pristine Ru(0001), ordered monolayer of the thiol C10H5F17S (R-SH → RS* + ½ H2, R = 1H,1H,2H,2H-perfluorodecyl), 3.17 × 10¹⁴ molecules/cm², 2 per cell; optB88-vdW on rev-vdW-DF2 geometries (remark: not checked against measurements; noisy by about 0.05 eV); work function of the unfunctionalized surface: 5.32 eV
low-density a-InGaZnO4 model with ρ = 5.24 g·cm⁻³, In atom (neighbours O at 2.04, 2.09, 2.10 and 2.10 Å; nearest metal Zn at 3.21 Å; 4.87 Å from the defect) at an O vacancy (charge +1; the missing O was bonded to 1 Ga and 2 Zn; nearest metals Ga at 1.9 Å, Zn at 2.3 Å, Zn at 2.3 Å, Zn at 3.1 Å and In at 3.7 Å); DFT-r2SCAN (remark: not checked against measurements; a learned potential made the glass; this method's Ga and In couplings were 30 to 70% too small in two measured radicals; the isotropic part lacks core polarization; this form is never the stable one in HSE06); ¹¹⁵In isotropic hyperfine coupling constant: 53.0 MHz; weakest principal hyperfine coupling to the indium-115 nucleus: 52.2 MHz; intermediate-magnitude principal value of the ¹¹⁵In hyperfine tensor: 52.5 MHz; A_max(¹¹⁵In) (hyperfine principal value of largest magnitude): 54.3 MHz
a-Si3N4 with 4.3 NH2/nm² and 4.3 NH/nm², Cl atom (bonded to Al; one of 3 alike) of intact adsorbed AlCl3, adsorbed at an areal density of 0.86/nm²; HSE06 ΔSCF on r2SCAN+rVV10 geometries (remark: not checked against measurements; one small patch, and a learned potential made the glass; the surface is metastable, as it has a lower form); EB(Cl 2p3/2) − EB(Cl 2p3/2, Cl bonded to Al in AlCl3 gas): -3.45 eV
clean Si(001)-(2×1) surface, band of the antisymmetric Ge-H stretch of GeH3 bonded to Ge (2 modes per cell) at the reacting site after the step GeH4(g) → GeH3* + H* (at neighbouring atoms of two dimers in one row (bare Si and bare Ge)), supercell cross-section 2.4 nm²; r2SCAN+rVV10 (remark: the product may have lower forms); avg. bond length (stretching bonds): 1.526 angstrom; bond-parallel Cartesian force constant k∥ between the two bonded atoms: 16.0 eV/Å²
OH-terminated α-cristobalite SiO2(101) with 4.9 single Si-OH groups per nm², band of the Si-O stretch of OH bonded to Si (mixed with the bend of OH bonded to Si; motion of the slab's own bonds; 3 modes per cell) at the reacting site before the step O-H* + SiMe2(NMe2)2 → O-SiMe2(NMe2)* + HNMe2, supercell cross-section 1.6 nm²; rev-vdW-DF2; avg. bond length (stretching bonds): 1.644 angstrom
the aqueous reaction HF + SiF3(GeH3) → SiF4 + GeH4, undissociated molecules at 1 mol/L in pure water, no explicit solvent; ωB97M-V/SMD//B3LYP-D4 (remark: checked against only a few measurements; the continuum hydrates HF too weakly); change in Gibbs energy on reaction at 25 °C: -112.9 kJ mol⁻¹; change in electronic energy on reaction: -106.6 kJ mol⁻¹
cluster of 5 W atoms on the bare TiN(100) surface, minimum-energy surface-parallel geometry; r2SCAN+rVV10; shortest W-W bond length in the cluster: 2.41 angstrom; nearest-neighbor distance to a surface N atom: 1.96 angstrom; overall charge state of the cluster from Bader charge analysis: 0.28 e; net Hirshfeld spin moment of the cluster: 2.2 μB; cluster–support adhesion energy, E_adh (gas-phase cluster fixed in the adsorbed geometry as reference, positive for binding): 14.26 eV
gaseous AgCl⁺, doublet, cation of: silver monochloride; ωB97X-D3(BJ); Ag Hirshfeld charge: 0.75 e; Cl Hirshfeld charge: 0.25 e; integrated spin density on the Ag atom (Hirshfeld partitioning): 0.04; integrated spin density on the Cl atom (Hirshfeld partitioning): 0.96
amorphous mixed oxide of indium, gallium and zinc in the atomic proportions 3:1:2, In atom (neighbours O at 2.10, 2.10, 2.10, 2.13 and 2.24 Å; nearest metal Zn at 3.10 Å; 4.71 Å from the defect) at an O vacancy (charge +1; the missing O was bonded to 2 In and 1 Ga; nearest metals Ga at 1.7 Å, In at 2.1 Å, In at 2.4 Å, Ga at 3.4 Å and Zn at 3.5 Å); HSE06 on r2SCAN geometries (remark: not checked against measurements; a learned potential made the glass; this method's Ga and In couplings were 30 to 70% too small in two measured radicals; the isotropic part lacks core polarization; this form is never the stable one in HSE06); ¹¹⁵In isotropic hyperfine coupling constant: 110 MHz; weakest principal hyperfine coupling to the indium-115 nucleus: 105 MHz; intermediate-magnitude principal value of the ¹¹⁵In hyperfine tensor: 105 MHz; A_max(¹¹⁵In) (hyperfine principal value of largest magnitude): 120 MHz
decomposition of adsorbed CHNH2 to adsorbed NH2 and adsorbed CH on the Mo(321) surface; harmonic transition-state theory on RPBE//rev-vdW-DF2; log10 of the rate constant of the forward reaction in s⁻¹ at 200 °C: 7.4; log10 of the rate constant of the forward reaction in s⁻¹ at 300 °C: 8.5; log10 of the rate constant of the forward reaction in s⁻¹ at 400 °C: 9.2; log10 of the reverse reaction rate per site in s⁻¹ at unit coverages and 300 °C: -6.0
the fourth intermediate in the aqueous cleavage of the Si-N bond of Si(NH2)2F-N(SiH3)2 (a cluster model of silicon nitride) by water, 3 further explicit waters, in pure water, associative path; at this point: adduct; ωB97M-V/SMD//B3LYP-D4; Wiberg bond order between the central Si and the leaving N: 0.59; IAO atomic charge at the Si centre: 1.79 e; partial charge on the leaving nitrogen from intrinsic atomic orbital analysis: -1.32 e
C DB with three Si nearest neighbours near the interface of SiO2/4H-SiC, polar faces, 0.8 Å into the 4H-SiC from interface 2, the C face, (000-1), of 4H-SiC against SiO2, total charge +1, reaction: C-H + H in a bond of the channel → bare C + H2; HISS (remark: one path at one site in one model; an end point may not be fully relaxed; more than one step, with one saddle converged; the same calculation in HSE06 missed its lab check); Ea,rev: 0.40 eV